CuCd₂GaSe₄ (space group I-42m)
functional: r2SCAN+rVV10
B0: 62 GPa

TiMnRhSi (space group F-43m)
functional: DFT-r2SCAN
cell volume per atom: 12.6 Å³/atom

Ba₂Zn₃As₂O₂ (space group I4/mmm)
functional: DFT-r2SCAN
electron occupation of the 5p subshell per barium atom: 5.9
barycentre of the filled part of the Ba 5p band referenced to the valence band edge Ev: -12.64 eV
electron occupation of the 3d subshell per zinc atom: 10
barycentre of the filled part of the Zn 3d band referenced to the valence band edge Ev: -7.13 eV
electron occupation of the 4s subshell per arsenic atom: 1.8
barycentre of the filled part of the As 4s band referenced to the valence band edge Ev: -10.58 eV

PuPtGe (space group Imm2)
functional: DFT-HSE06
calculated bandgap: 0.00 eV

Sr₂GaGe (space group Amm2)
functional: DFT-r2SCAN
absolute value of eQV_zz/h at the germanium nucleus: 23.1 MHz
highest pure quadrupole resonance frequency of germanium: 3.58 MHz

FrSr₂Ta₃O₁₀ (space group P4/mmm)
functional: DFT-r2SCAN
cell volume per atom: 15.1 Å³/atom

SrAgCdF₆ (space group C2)
functional: DFT-r2SCAN
formation enthalpy: -2.60 eV atom⁻¹

CrFeAl4 (space group P4/mmm)
functional: DFT-r2SCAN
cell volume per atom: 13.3 Å³/atom